Simulation summary

## orthorhombic TiCoB (Pnma)
r2SCAN results
R(450 nm): 55 %
R(550 nm): 57 %
R(633 nm): 57 %
R(650 nm): 56 %